According to r²SCAN with spin–orbit coupling, Ag1 Ge1 Li2 [#166] (relaxed using the r2SCAN functional) has an a-axis ρ₀λ figure of merit in the constant-mean-free-path approximation of 17.1 ×10⁻¹⁶ Ω m², a ρλ along the c axis at constant λ of 73.2 ×10⁻¹⁶ Ω m² and a resistivity × mean free path (constant MFP, based on direction-averaged conductivity) of 23.0 ×10⁻¹⁶ Ω m².
At the HSE06 level, Si on Hf's site in a stack of amorphous HfO2 between Ti3AlC(001) electrodes (3.2 Å from the electrode's outer plane at interface 1, in the amorphous HfO2, at a site bonded to 1 Al + 5 O, 7.2×10¹³ per cm²) (remark: one site in one model; run without spin) shows a number of electrons transferred from the defect to the electrode (Bader) of -0.21 and a net atomic charge of Si from Bader analysis of 3.29 e.
At the harmonic transition-state theory on rev-vdW-DF2 level, CCHCHC* + O* -> CCHCC* + OH* on Mo (110) (remark: this method missed its lab check on barriers) shows a log₁₀(k1/s⁻¹), forward step, per site with θ = 1 for each adsorbed reactant, T = 200 °C of -9.3, a log₁₀(k1/s⁻¹), forward step, per site with θ = 1 for each adsorbed reactant, T = 300 °C of -5.4, a log₁₀(k1/s⁻¹), forward step, per site with θ = 1 for each adsorbed reactant, T = 400 °C of -2.6 and a log10 of the reverse rate constant in s⁻¹ at 300 °C, per site at unit coverages of 3.9.
At the r²SCAN level, an O atom (bonded to 2 In and 1 Zn at 1.89 to 2.12 Å) in amorphous In-Ga-Zn-O (In:Ga:Zn = 3:1:2) (undefected host, quenched structure no. 2) (remark: such values missed their lab check; a learned potential made the glass) shows a NQCC C_Q for ¹⁷O of 4.00 MHz and an asymmetry parameter of the nuclear quadrupole interaction of 0.31.
At the r²SCAN+rVV10 level, pyridine (C5H5N) on the clean (110) surface of tungsten (molecular adsorbate, areal density 0.88 nm⁻²) shows a Bader net charge on the adsorbed molecule or its fragments of -1.25 e and a work function change upon adsorption of -0.70 eV.
At the PBEsol (partly with r²SCAN force constants) + T-matrix and Boltzmann transport level, Mn on C's site in 3C-SiC [F-43m] (charge +2, 3 unpaired electrons, Mn relaxed off the site, like an interstitial beside a vacancy, no free-carrier scattering) (remark: the same calculation in r2SCAN missed its lab check on dopants that give free carriers; the defect's scattering is probably a little low; leaves out scattering by the defect's spin or reorientation; may not be converged in the phonon mesh; from a small supercell, whose images affect the defect strongly) shows a κL at 300 K with 1 × 10¹⁷ defects/cm³ of 480 W/m-K, a phonon thermal conductivity at 300 K and a defect density of 1 × 10¹⁸ cm⁻³ of 456 W/m-K, a phononic thermal conductivity at 300 K with 1 × 10¹⁹ defects per cubic centimetre of 338 W/m-K and a 300 K lattice thermal conductivity at a defect density of 1E20 cm-3 of 155 W/m-K.
According to ωB97M-V//ωB97X-D3(BJ), the gas-phase oxygen transfer MoCp2 + N2O → MoOCp2 + N2 (remark: this method missed its lab check on activation energies) has an activation enthalpy at 298 K relative to the separated reactants on the triplet surface of 4.3 kJ/mol.
According to r²SCAN+rVV10, the monatomic Cl adsorbate on a slab of Co(0001) with H filling every fcc hollow (adsorbate density 1.19 nm^-2) (remark: not checked against measurements) has an adsorption energy E_ads (negative = exothermic) of -2.56 eV and an adsorption energy relative to ½ Cl2 of -1.25 eV.
At the rev-vdW-DF2 level, the elementary step *IrCl3 + *AlH2 → *AlH2Cl + *IrCl2 on the Ir(111) surface (remark: this method missed its lab check; a bond is so stretched that an adsorbate may be little more than its pieces; no saddle, as the path falls straight to the products) shows a ΔE_max of the proposed path vs. separately adsorbed reactants of 0.27 eV.
At the HSE06 on r²SCAN geometries level, an In atom (bonded to 6 O at 2.10 to 2.26 Å) (the higher in coupling of 2 such) in amorphous In-Ga-Zn oxide (In:Ga:Zn = 10:1:1) (defect-free, quenched sample 1) (remark: such values missed their lab check, which had only other elements; a learned potential made the glass) shows a ¹¹⁵In quadrupolar coupling constant C_Q of 205 MHz.
According to scalar-relativistic ωB97M-V, a neutral S atom interacting with a neutral Bi atom in vacuum (collision: head-on, energy: CM frame, electronic state: lowest found) (remark: not checked against measurements) has an apsis of the collision at 300 eV of 0.863 angstrom, an apsis of the collision at 1000 eV of 0.619 angstrom and an apsis of the collision at 3000 eV of 0.4302 angstrom.
According to r²SCAN, a Ga atom (neighbours O at 1.87, 1.91 and 1.92 Å; nearest metal Zn at 2.99 Å; 1.64 Å from the defect) with the most spin in its sphere at an O vacancy (charge +1; the missing O was bonded to 2 Ga and 1 Zn; nearest metals Ga at 1.6 Å, Zn at 2.6 Å, Ga at 2.7 Å, Ga at 2.9 Å and Ga at 3.1 Å) in amorphous In-Ga-Zn oxide (In:Ga:Zn = 1:2:1) (remark: not checked against measurements; a learned potential made the glass; this method's Ga and In couplings were 30 to 70% too small in two measured radicals; the isotropic part lacks core polarization; this form is never the stable one in HSE06) has a ⁶⁹Ga isotropic hyperfine coupling constant of 3134 MHz, a smallest-magnitude principal component of the ⁶⁹Ga HFC tensor of 3062 MHz, an intermediate-magnitude principal value of the ⁶⁹Ga hyperfine tensor of 3063 MHz and a largest-magnitude principal value of the ⁶⁹Ga hyperfine tensor of 3278 MHz.
According to r²SCAN-D4//ωB97X-D3(BJ), the gas-phase dissociative ionization e⁻ + SiHMe(OEt)2 → SiMe(OEt)2 + H⁺ + 2 e⁻ (remark: not checked against measurements) has a thermochemical reaction threshold ΔE(0 K) of 17.44 eV.
At the r²SCAN+rVV10//rev-vdW-DF2 level, atomic N adsorbed on Si-terminated tetragonal MoSi2(112) precovered with 9.7 N per nm² (1.24 nm² cell) (remark: the same calculation in rev-vdW-DF2 missed its lab check on clean surfaces; the surface itself rearranges; the layer rearranges into a lower form than its reference; the layer has a lower arrangement that the search missed; may include a further rebuilding of the surface) shows a formation energy with NH3(g) and H2(g) as reference states of 0.37 eV and a ΔΔE_ads vs. clean surface (positive = weaker binding) of 0.41 eV.
According to r²SCAN, an O atom (neighbours Ga at 1.82 Å (which has 3 O), Ga at 2.10 Å (5 O), In at 2.30 Å (5 O), In at 2.35 Å (6 O); 3.01 Å from the defect) at an O vacancy (charge +1; the missing O was bonded to 1 In and 2 Ga; nearest metals Ga at 1.8 Å, In at 2.1 Å, Ga at 2.6 Å, Ga at 3.4 Å and Ga at 3.7 Å) in amorphous In-Ga-Zn-O (In:Ga:Zn = 2:3:1) (remark: not checked against measurements; a learned potential made the glass; this form is never the stable one in HSE06) has an oxygen-17 isotropic hyperfine coupling (HFC) of -40.0 MHz, a ¹⁷O hyperfine principal value (smallest in magnitude) of -29.3 MHz, an oxygen-17 principal hyperfine parameter A of intermediate magnitude of -29.7 MHz and a principal ¹⁷O hyperfine coupling constant of largest magnitude of -61.0 MHz.
According to PBEsol, wurtzite Zn0.67Mg0.33O with Al on 12.5% of the cation sites and compensating vacancies on 6.25% of the cation sites (stress-free, one quasi-random Zn23Mg16Al6O48 cell) (remark: not checked against measurements) has an ε⊥(0) relative to c at fixed strain of 7.64 and an ε33^S (static) of 9.30.
At the ωB97M-V/SMD//B3LYP-D4 level, the transition state in the aqueous oxidation of the Ge-H bond of GeH2(GeH3)-H (a cluster model of germanium) by H2O2 (3 further explicit waters, etchant at 1 mol/L, one-step oxidation; at this point: Ge-O forms, H-O forms, Ge-H breaks, O-O breaks and 4 H transfers) (remark: probably too high, as this functional overestimates saddles with a long O-O bond) shows a WBI of the Ge–H bond to the leaving group of 0.59, an IAO charge on the central Ge atom of 0.34 e, an IAO charge on the leaving H of 0.05 e and a Ge-O Wiberg bond order (forming bond) of 0.13.
According to ωB97M-V/SMD//B3LYP-D4, TS1 for Ge-O cleavage of Ge(OGeH3)(OH)2-OGeH3 (GeO2 cluster model) by aqueous F⁻ (3 further explicit waters, etchant at 1 mol/L, associative path; at this point: Ge-F forms) has a WBI of the Ge–O bond to the leaving group of 0.78, an IAO charge on the central Ge atom of 1.73 e, an IAO charge on the leaving O of -0.94 e and a Ge-F Wiberg bond order (forming bond) of 0.11.
According to CCSD(T)//ωB97X-D3(BJ), the gas-phase DEA pathway from ScH2(NH2) to the fragment anion NH2⁻ and its neutral counterpart ScH2 (remark: not checked against measurements) has a thermochemical reaction threshold ΔE(0 K) of 3.85 eV.
According to CCSD(T)//ωB97X-D3(BJ), the gas-phase dissociative ionization e⁻ + GaMeBr → GaMe + Br⁺ + 2 e⁻ (remark: not checked against measurements) has a thermochemical reaction threshold ΔE(0 K) of 13.96 eV.
According to HSE06 on r²SCAN+rVV10 geometries, antipolar ZrO2 (orthorhombic, Pbca, No. 61) with an overall Si cation-site occupancy of 12.5% and dopants filling consecutive cation planes in sequence parallel to the polar phase's ac plane (supercell of Zr28Si4O64, σij = 0 for all components) (remark: not checked against measurements) has a theoretical band gap (counting any defect levels) of 4.8 eV.
At the r²SCAN+rVV10 level, CoCp(CO)2 adsorbed on hydroxylated monoclinic HfO2(-111), with 2.3 terminal OH, 2.3 bridging OH and 2.3 H2O per nm² (molecular adsorbate, areal density 0.76 nm⁻²) shows a Bader net charge on the adsorbed molecule or its fragments of 0.04 e and an E_vac(after adsorption) − E_vac(before adsorption) of -0.62 eV.
At the rev-vdW-DF2 with HSE06 band edges level, a Ti_Al center in Al7 B1 N8 [#8] (at the 4b lattice site of an ordered alloy, with 4 nitrogen neighbours averaging 1.90 Å from the site, atoms exchanged with the pure elemental phases) (remark: not checked against measurements) shows a formation energy for EF in the middle of the band gap of 0.38 eV and a lowest-formation-energy charge state at midgap of 1 e.
At the PBEsol (partly with r²SCAN force constants) + T-matrix and Boltzmann transport level, a vacant O lattice site in alpha-gallia (q = +2, without phonon-carrier scattering, orientational average) (remark: the same calculation in r2SCAN missed its lab check on dopants that give free carriers; the defect's scattering is probably a little low; the change in the bonds probably reaches beyond the atoms calculated; a lower structure may have been missed; this charge state may not be the stable one) shows a κL at 300 K with 1 × 10¹⁷ defects/cm³ of 15.2 W/m-K, a phonon thermal conductivity at 300 K and a defect density of 1 × 10¹⁸ cm⁻³ of 15.2 W/m-K, a phononic thermal conductivity at 300 K with 1 × 10¹⁹ defects per cubic centimetre of 15.0 W/m-K, a 300 K lattice thermal conductivity at a defect density of 1E20 cm-3 of 13.1 W/m-K and a lattice thermal conductivity κL (300 K, 1e21 defects/cm³) of 7.38 W/m-K.